Simulation summary

DFT (PBE) predicts that FeZnPBr (Pm) (biaxial ε_∥ = -0.8%, (100) plane) has an electronic density of states near the Fermi level (within about 0.2 eV) of 0.594 states/eV per atom, a highest spin moment of any atom of 2.649 μ_B, a total energy per atom referenced to zero strain of 0.623 meV per atom and an average in-plane stress (tensile positive) of -0.611 GPa.
DFT (PBEsol) gives CuIn₃ (P4/mmm) (remark: doubtful) an electronic density of states near the Fermi level (within about 0.2 eV) of 0.384 states/eV per atom.